{"formula": "(0001)-oriented wurtzite Al0.67Sc0.33N between shorted (111)-oriented aluminum electrodes", "case": "8 cation planes thick, ordered alloy with zigzag chains of the rarer cation, fcc Al strained to fit the film, abrupt single-domain model, with 1/3 O added for each outermost cation at its top interface", "xc": "TASK on r²SCAN+rVV10 geometries", "remark": "not checked against measurements; an electrode reconstructed; such voltages were far off in lab checks, mostly with the wrong sign", "built-in voltage (top electron barrier minus bottom, at zero displacement field) [V]": 0.45}
{"formula": "(0001)-oriented wurtzite Al0.67Sc0.33N between shorted (111)-oriented platinum electrodes", "case": "8 cation planes thick, ordered alloy with zigzag chains of the rarer cation, fcc Pt strained to fit the film, abrupt single-domain model, with 2/3 N added for each outermost cation at its top interface", "xc": "LDA on r²SCAN+rVV10 geometries", "remark": "not checked against measurements; an electrode reconstructed; such voltages were far off in lab checks, mostly with the wrong sign", "built-in voltage (top electron barrier minus bottom, at zero displacement field) [V]": 0.28}